Calculated properties

compound & space group & system & method & remark & result \\
\hline
Ta(HI)NI$_3$(ads) on nitrogen-terminated ε-TaN(10$\bar{1}$1) & - & - & rev-vdW-DF2 & some starts fell apart, so it may be short-lived & minimum Ta-Ta bond length between adsorbate and surface 3.01 angstrom; minimum bond length from adsorbed-species iodine to surface tantalum 2.77 angstrom; minimum bond length from adsorbed-species nitrogen to surface tantalum 2.07 angstrom; max. Ta-I bond length (adsorbate) 3.26 angstrom; adsorbate I–H bond length 1.65 angstrom; adsorbate Ta–N bond length 1.84 angstrom \\
OH-terminated amorphous SiO$_2$ (4.1 OH nm⁻²) & - & C atom (in a molecule with no bond to the surface; bonded to 2 H, C and Ru; one of 2 alike) of intact adsorbed (2,4-dimethylpentadienyl)(ethylcyclopentadienyl)ruthenium, coverage = 0.69/nm2 & PBEsol ΔSCF on r2SCAN+rVV10 geometries & its lab check passed, but had no case like this; one small patch, and a learned potential made the glass; the surface is metastable, as it has a lower form & BE(C 1s) relative to E$_{vac}$ of the surface prior to adsorption (single-line experimental calibration) 289.33 eV \\
VN(001)/P4mm-PbTiO$_3$(001)/VN(001) capacitor under short-circuit boundary conditions & - & 17 cation planes thick, ending in PbO, rock-salt VN strained to fit the film, abrupt single-domain model, planes counted from the interface that the polarization points away from & r2SCAN+rVV10 & not checked against measurements; the electrode is strained by up to 5.3% & LDOS at E$_F$ (cation plane 1) 0.083 per eV per cation; LDOS at E$_F$ (cation plane 2) 0.25 per eV per cation; LDOS at E$_F$ (cation plane 3) 0.0072 per eV per cation; LDOS at E$_F$ (cation plane 4) 0.27 per eV per cation; LDOS at E$_F$ (cation plane 5) 0.0023 per eV per cation; LDOS at E$_F$ (cation plane 6) 0.18 per eV per cation \\
ClF$_3$(ads) on bare monoclinic-phase HfO$_2$($\bar{1}$11) & - & coverage 0.76 per nm², reacted: split into FCl (on O) and 2 × F (on Hf), 2 Cl-F bonds opened & ωB97M-V//r2SCAN+rVV10 & not checked against measurements; other products may be lower & reactive adsorption energy relative to the gas-phase molecule (negative = exothermic) -3.93 eV \\
amorphous In-Ga oxide (In:Ga = 1:5) & - & Ga atom (bonded to 4 O; 2.25 Å from the defect) at interstitial H (charge -1; as H on metal; nearest metals Ga at 1.7 Å, Ga at 1.8 Å, Ga at 2.3 Å, Ga at 2.8 Å and In at 3.3 Å) & DFT (r2SCAN) & such values missed their lab check; a learned potential made the glass; usually not the lowest form at this charge; the sign means little, as η is near 1 & nuclear quadrupole coupling constant C_Q of ⁷¹Ga 15.7 MHz; quadrupole asymmetry parameter η 0.92 \\
Ge(001)-(2×1):Cl & - & reaction SiCl2(g) + Cl* → SiCl3* (insertion in a surface bond) at a surface Ge atom, surface cell area 2.56 nm² & r2SCAN+rVV10 & not checked against measurements & activation energy from the adsorbed state 0.09 eV; ΔE‡ measured from the infinitely separated reactants -0.20 eV; reverse activation barrier E$_a$(rev) 2.04 eV; energetic span of the reaction path (largest rise from any state to a later one) 0.09 eV \\
Mo$_2$C (molybdenum hemicarbide) & Pbcn, #60 & Co diffusion by exchange with a vacancy, replacing molybdenum, paired with a molybdenum vacancy, with a < c < b & DFT (r2SCAN) & not checked against measurements; a lower path may be missing; activation energies built on it missed their lab check & energy barrier for migration parallel to [001] 2.73 eV; upper limit of the migration energy within the (010) plane 2.82 eV; energy of the highest solute–vacancy exchange transition state above the lowest-energy solute–vacancy pair 1.59 eV \\
adsorbate-free Ru (0001) facet & - & reacted Si2Cl6 (split into ClSi (on Ru), 3 × Cl (on Ru) and Cl2Si (on Ru)), coverage = 0.99/nm2 & r2SCAN on r2SCAN+rVV10 geometries & other products may be lower & work function (WF) of the surface with the adsorbed species 4.98 eV \\